Calculated properties

- magnesia (MgO), point defect Znᵢ, neutral, defect concentration 1 × 10²⁰ cm⁻³: PBEsol (partly with r²SCAN force constants) + T-matrix and Boltzmann transport (remark: the same calculation in r2SCAN missed its lab check) lattice thermal conductivity at 300 K (free paths limited by boundaries to 20 nm) 13.3 W/(m K), lattice thermal conductivity at 300 K (free paths limited by boundaries to 100 nm) 18.5 W/(m K), lattice thermal conductivity at 300 K (free paths limited by boundaries to 1000 nm) 23.4 W/(m K)
- amorphous ternary oxide containing indium and gallium in a mole ratio of 1 to 1, O atom (bonded to 2 In and 1 Ga; 2.61 Å from the defect) at interstitial H (charge -1; as H on metal; nearest metals Ga at 1.5 Å, In at 2.0 Å, In at 2.8 Å, Ga at 3.1 Å and In at 3.5 Å): HSE06 on r²SCAN geometries (remark: such values missed their lab check; a learned potential made the glass; usually not the lowest form at this charge) quadrupole coupling C_Q of ¹⁷O 4.64 MHz
- rutile germania, V_Ge–Sb_Ge, charge -2, spin 1/2, about C1 symmetry, nucleus: Ge with 6 O at 1.74 to 1.96 Å, 1.91 Å from the atom with the most spin: PBEsol on HSE06 geometries (remark: the isotropic part lacks core polarization) isotropic ⁷³Ge hyperfine coupling a 11.8 MHz, axial ⁷³Ge hyperfine coupling b (A∥ = a + 2b) 0.19 MHz
- gas-phase dissociative electron attachment e⁻ + GeMe3(NSi2H6) → GeMe3⁻ + NSi2H6: CCSD(T)//ωB97X-D3(BJ) (remark: not checked against measurements) thermochemical threshold energy at 0 K 3.06 eV
- ZnTe in F-43m, vacancy of Zn, net spin 0 μB at charge 0 and 1 μB at charge -1: r²SCAN + one-dimensional multiphonon theory with HSE06 coupling (remark: the spin is unsure; one vibration describes it poorly; one charge would lose its carrier to a band; from an extrapolated curve; other routes probably dominate; such values missed their lab check badly, and real capture can be far faster) direct multiphonon capture cross-section at 300 K (hole capture at charge -1) 9.3e-21 cm²
- 4H-silicon carbide, P_C–Be_Si, 4H polytype, charge 0, spin 1/2, on the hexagonal site of Si and the quasi-cubic site of C, about C1 symmetry, nucleus: C with 1 Be at 1.81 Å and 3 Si at 1.85 to 1.86 Å, 2.95 Å from the atom with the most spin: r²SCAN on HSE06 geometries (remark: in a test radical the isotropic part was over 25% off the all-electron value) isotropic ¹³C hyperfine coupling a 16.7 MHz, axial ¹³C hyperfine coupling b (A∥ = a + 2b) 7.45 MHz
- cubic boron nitride, point defect Fe_B, charge 0, spin 5/2, about Td symmetry, nucleus: B with 4 N at 1.56 Å, 3.61 Å from the atom with the most spin, mean of 6 alike: r²SCAN on HSE06 geometries (remark: in a test radical the isotropic part was over 25% off the all-electron value) isotropic ¹¹B hyperfine coupling a -0.05 MHz, axial ¹¹B hyperfine coupling b (A∥ = a + 2b) 0.52 MHz
- gallium(III) arsenide (GaAs) in F-43m, Cd_Ga substitutional defect at a 90° Shockley partial with Ga core, Burgers vector 1/6⟨112⟩, line along ⟨110⟩, glide plane (111), core structure: glide set, with the double-period reconstruction, one defect per 16.0 Å of line: HSE06 on r²SCAN geometries (remark: the same calculation in r2SCAN missed its lab check in Si; includes the potential of a charged line, which depends on the cell) binding energy to the dislocation (positive if they attract, Fermi level 0.45 eV above the valence band) 0.88 eV, binding energy to the dislocation (positive if they attract, Fermi level 1.19 eV above the valence band) 0.22 eV
- wurtzite GaN in P63mc, Tc on Ga's site, charge +2, spin 1, about C3v symmetry, nucleus: Ga with 4 N at 1.92 to 2.02 Å, 3.24 Å from the atom with the most spin, mean of 6 alike: HSE06 (remark: the isotropic part lacks core polarization) isotropic ⁶⁹Ga hyperfine coupling a 27.2 MHz, axial ⁶⁹Ga hyperfine coupling b (A∥ = a + 2b) 3.09 MHz
- InAl3P4 in P-43m, Pd on Al's site, an ordered alloy: DD-RSH-CAM highest stable charge 1 e, lowest stable charge -2 e
- single tungsten atom on the (110) face of silver: r²SCAN+rVV10 (remark: this method missed its lab check on barriers; the adatom is metastable, as it's lower once it enters or rearranges the surface) hopping diffusion barrier in the second easiest direction 1.319 eV, barrier for exchange with a surface atom 0.116 eV
- gas-phase protolysis MoCp2Cl2 + HI → MoCpCl2I + CpH: PBE0-D3(BJ)//ωB97X-D3(BJ) (remark: the same calculation in ωB97M-V missed its lab check on activation energies) transition-state enthalpy at 298 K (relative to the separated reactants, triplet path, step 1 of 2) 102.4 kJ/mol
- monoclinic HfO₂(001)/amorphous SiO₂ stack, O atom (bonded to 4 Hf at 2.11 to 2.19 Å; 3.1 Å from the defect's centre; 2.7 Å into the monoclinic HfO2 from the interface) at an O vacancy (charge -2; 3.5 Å into the monoclinic HfO2 from the interface) in a stack: PBEsol ΔSCF on HSE06 geometries (remark: atoms' shifts narrowly missed their lab check; one small model of the interface) core-level O 1s binding-energy shift (relative to the mean line inside the monoclinic HfO2 without the defect) -0.05 eV, initial-state part of the O 1s shift (relative to the mean line inside the monoclinic HfO2 without the defect) -0.05 eV, final-state (screening) part of the O 1s shift (relative to the mean line inside the monoclinic HfO2 without the defect) 0.00 eV
- As vacancy near the pseudomorphic In₀.₅Al₀.₅As/In₀.₅Ga₀.₅As(001) interface, 8.1 Å into the In0.5Al0.5As from interface 2, at a site bonded to 2 Al + 2 In, Fermi level at the VBM of In0.5Ga0.5As, against grey As: r2SCAN (remark: one site in one model; not checked against measurements) formation energy (charge +1) 2.80 eV, formation energy (charge 0) 3.38 eV, formation energy (charge -1) 3.86 eV
- single W adatom on Cr-substituted Cu(111) (Cr in 1/4 of the top layer): PBEsol (remark: functionals disagree on its spin; the added element's arrangement is assumed) distance to the nearest Cu atom (at the easiest hop's saddle) 2.31 Å, height above the clean surface's outermost atom (at the easiest hop's saddle) 1.51 Å, Bader charge (at the easiest hop's saddle) 0.09 e, magnitude of its Hirshfeld spin moment (at the easiest hop's saddle) 1.93 μB
- clean α-Al₂O₃(0001) slab, surface Al atom (bonded to 3 O, and to Cl of the adsorbate; 0.3 Å above the adsorbate-free surface's top heavy atom) beside intact adsorbed WOCl4, adsorbate coverage of 0.73 per nm²: PBEsol ΔSCF on r²SCAN+rVV10 geometries (remark: its lab check passed, but had no case like this; partly dissociated, with a bond stretched by over 18%; its calibration, in a metal, may not carry over; at best metastable, as a reacted form is lower; a bond of the surface opens) core-level Al 2p3/2 binding energy (from the vacuum level of the adsorbate-free surface, calibrated to one measured line) 78.70 eV
- the gas-phase abstraction Rh(acac)(cod) + CH3 → Rh(CH3C(O)CHC(CH2)O)(cod) + CH4, acac: acetylacetonate, cod: 1,5-cyclooctadiene: PBE0-D3(BJ)//ωB97X-D3(BJ) (remark: the same calculation in ωB97M-V missed its lab check on transition metals' reaction enthalpies) reaction enthalpy at 298 K -47.1 kJ/mol
- rutile SnO2 in P42/mnm, Fe migration by the interstitial mechanism, path: the lowest for long-range travel along one line, charge +3: HSE06 (remark: not checked against measurements) migration barrier 0.23 eV, migration volume (positive if pressure raises the barrier) 2.0 Å³
- amorphous ternary oxide containing indium and zinc in a mole ratio of 1 to 3, O atom (bonded to 2 In and 2 Zn; 3.85 Å from the defect) at an O vacancy (charge +2; the missing O was bonded to 4 Zn; nearest metals Zn at 1.8 Å, Zn at 1.9 Å, Zn at 2.0 Å, Zn at 2.1 Å and Zn at 3.0 Å): LAK on r²SCAN geometries (remark: such values missed their lab check; a learned potential made the glass) quadrupole coupling C_Q of ¹⁷O -3.00 MHz
- Cl_O defect in melt-quenched amorphous InGaZnO₄ (quench rate: 270 K/ps), avg. over sites: r2SCAN (remark: a learned potential made the glass; not checked against measurements; some of its traps are shallow in r2SCAN, and may ionise in a larger cell) transition level below conduction band (+1/-1) -0.75 eV
- m-ZrO₂ (P21/c) with 1.56% N and 1.56% H on the anion sublattice, no external stress, supercell composition Zr₃₂O₆₂NH: PBEsol (remark: not checked against measurements) energy relative to the polar Pca21 phase -59.1 meV per formula unit
- non-crystalline SiC hydrogenated to 42 at.% H (cell formula Si₄₀C₄₄H₆₀), reaction Si-C + H2S → Si-SH + H-C of one molecule with one Si-C bond, for one 1.89 Å Si–C bond giving a low product, where the attacked Si has 4 C nearest neighbours and the leaving C has 1 H and 3 Si at 84°, 113° and 116° to the bond: rev-vdW-DF2 on r²SCAN+rVV10 geometries (remark: barely checked against measurements; the glass is a bond-switching model; probably about 0.2 eV too low, to judge by coupled cluster on molecules; the highest of 2 saddles) transition-state energy (relative to the free gas and the empty glass) 1.81 eV, activation barrier (from the molecule's lowest state beside the bond) 1.61 eV
- C-type yttria, Hᵢ–V_O, charge -1, C1 symmetry, local vibrational mode: the highest of 3: PBEsol at r²SCAN's lattice harmonic wavenumber 1087 cm-1
- TiTaN2 in I41/amd, Rh migration by the vacancy mechanism, an ordered alloy, on N's site, paired with a vacancy of N: PBEsol on r²SCAN geometries (remark: the same calculation in r2SCAN missed its lab check) activation energy of diffusion at a fixed vacancy concentration 2.05 eV
- ruthenium monosilicide (RuSi) in Pm-3m, La diffusion via vacancies, substitutional on the Ru site, paired with V_Ru: optB86b-vdW on r²SCAN geometries (remark: the same calculation in r2SCAN missed its lab check; an upper bound) activation energy of diffusion at a fixed vacancy concentration 2.17 eV
- SiO₂(101) (α-cristobalite) terminated by 2.4 OH and 2.4 trimethylsilyloxy groups per nm², band of the O-H stretch of OH bonded to Si (2 modes per cell) at the reacting site before the step O-H* + HfCl4 → O-HfCl3* + HCl, simulation cell of 1.6 nm²: rev-vdW-DF2 (remark: not checked against measurements; one of several forms of this termination) infrared intensity (per cell, field normal to the surface) 11 km/mol
- amorphous In-Ga oxide (In:Ga = 1:5), O atom (bonded to 1 In and 2 Ga; 3.55 Å from the defect) at interstitial H (charge +1; as a hydroxyl; nearest metals Ga at 2.5 Å, In at 2.6 Å, Ga at 2.6 Å, Ga at 2.7 Å and In at 2.8 Å): HSE06 on r²SCAN geometries (remark: such values missed their lab check; a learned potential made the glass) quadrupole coupling C_Q of ¹⁷O 5.20 MHz
- wurtzite AlN in P63mc, C on N's site next to Mg on Al's site, charge -1, spin 1/2, about C3v symmetry, nucleus: N with 4 Al at 1.88 to 1.92 Å, 2.94 Å from the atom with the most spin, mean of 3 alike: r²SCAN on HSE06 geometries quadrupole coupling eQVzz/h of ¹⁴N 0.11 MHz, net spin on the atom (in its Voronoi cell) 0.041 electrons
- isolated slab with 3 metal-atom layers built from bulk ferroelectric Pca21 ZrO₂ in the (100) orientation, polar c axis, bare surfaces: HSE06 on r²SCAN+rVV10 geometries (remark: not checked against measurements; it may have no barrier to the lower form; only metastable; the k-mesh can miss a band edge) ionisation energy (face with the higher vacuum level) 8.13 eV, ionisation energy (face with the lower vacuum level) 7.86 eV, electron affinity (face with the higher vacuum level) 3.42 eV, electron affinity (face with the lower vacuum level) 3.15 eV
- SiH₃CH₃* → CH₃* + SiH₃* on C54-TiSi₂(111) (Si-terminated) with 4.4 CH₃CH(CH₃)O/nm² preadsorbed, A = 1.36 nm²: optB88-vdW//rev-vdW-DF2 (remark: the same calculation in rev-vdW-DF2 missed its lab check on clean surfaces' barriers; the surface itself rearranges; the layer rearranges into a lower form than its reference; an adsorbed state may be short-lived; the layer has a lower arrangement that the search missed; counts from the reactant's rearranged layer; the top may be too high, as its layer is in a higher form than the reactant's; the search may have missed a lower arrangement of the layer) activation barrier from the adsorbed reactant 2.04 eV
- clean InAs(001) with the β2(2×4) reconstruction, reaction PH3(g) → PH2* + H* (dissociative adsorption) at the two atoms of one dimer (bare As and bare As), first-layer dimer, supercell area 2.96 nm²: r²SCAN+rVV10 (remark: this method missed its lab check on barriers) activation barrier (from the adsorbed state) 1.47 eV, transition-state energy (relative to the separated reactants) 0.81 eV, reverse barrier (from an intermediate) 1.40 eV
- Si₀.₅Ge₀.₅(100)-(2×1):Cl (one Cl per dimer atom), etch step (*Si)2SiCl2 + HCl(g) → (*Si)SiCl3 + *SiH (HCl breaking the Si-Si back bond; once the site has reacted with 1 Cl2), central Si, starting bonds to Cl/Cl/Si/Si = 2.04/2.06/2.33/2.33 Å, dissociation of the 2.33 Å bond, 1.22 nm² per cell: r²SCAN+rVV10 (remark: includes the strain of a crowded layer; one random arrangement of the alloy) Si-Cl distance at the transition state (a bond that the reaction forms) 2.39 Å, Si-H distance at the transition state (a bond that the reaction forms) 1.92 Å, Cl-H distance at the transition state (a bond that the reaction breaks) 1.44 Å, Si-Si distance at the transition state (a bond that the reaction breaks) 3.03 Å, lower bound on the transition state's imaginary frequency 627 cm-1